According to ωB97M-V/C-PCM//B3LYP-D4, the aqueous cleavage of the Si-O bond of SiH2(OSiH3)-OSiH3 (a cluster model of hydrogen silsesquioxane) by water (helped by H3PO4) (3 further explicit waters, etchant at 1 mol/L, associative path) (remark: this method missed its lab check) has a largest free energy barrier at 25 °C measured from the reactants or any preceding minimum of 87.2 kJ mol⁻¹ and a base-10 logarithm of the per-bond Eyring rate in s⁻¹ at 25 °C and an etchant concentration of 1 mol L⁻¹ of -2.5.